Yb2Pd2Cd (P4/mbm, no. 127) by r2SCAN => Im ε_inter at ħω = 0.5 eV 120, Im ε_inter at ħω = 0.75 eV 63, Im ε_inter at ħω = 1 eV 39, Im ε_inter at ħω = 1.25 eV 27, Im ε_inter at ħω = 1.5 eV 20, Im ε_inter at ħω = 2 eV 16
RuRh2Pt2 (Immm, no. 71) by r2SCAN => elastic stiffness constant C44 178 GPa, elastic stiffness constant C55 103 GPa, elastic stiffness constant C66 171 GPa
Pd3Ga (P4/mbm, no. 127) by r2SCAN => ε1 at 633 nm -4.4, dielectric loss factor ε″ at 633 nm wavelength 20
D022 ZrAl3 (I4/mmm) by r2SCAN => density of states at the Fermi energy 0.31 per eV per atom
ScVFe (Imma, no. 74) by r2SCAN => 450 nm reflectance 50 %, 550 nm reflectance 57 %, 633 nm reflectance 61 %, 650 nm reflectance 62 %
Pt6InSn (P4/mmm, no. 123) by r2SCAN => Im ε_inter at ħω = 0.5 eV 13, Im ε_inter at ħω = 0.75 eV 25, Im ε_inter at ħω = 1 eV 33, Im ε_inter at ħω = 1.25 eV 31, Im ε_inter at ħω = 1.5 eV 44, Im ε_inter at ħω = 2 eV 41
AlSbSe4 (C2/m, no. 12) by r2SCAN+rVV10 => shear modulus 16.3 GPa, Young's modulus 41.9 GPa, Poisson's ratio σ 0.29, ρ 5.25 g/cm^3, inverse volume compressibility 22.6 GPa, AU 6.9
LaCu2Sn2 (I4/mmm, no. 139) by r2SCAN => plasma frequency 4.88 eV, √⟨v_F²⟩ 8.27 ×10⁵ m/s, ρλ 17.5 ×10⁻¹⁶ Ω m², minimum plasma frequency 4.75 eV, highest plasma frequency ωp in any direction 5.12 eV, resistivity–mean free path product along the best axis 15.3 ×10⁻¹⁶ Ω m²